Computed values

| Compound | Space group | Theory | Highest spin moment in any atom-centred sphere [μB] |
|---|---|---|---|
| FeGa5Rh4 | P4/mmm, tetragonal | DFT-r2SCAN | 2.43 |
| CrRu | Cmmm, orthorhombic | DFT-r2SCAN | 1.90 |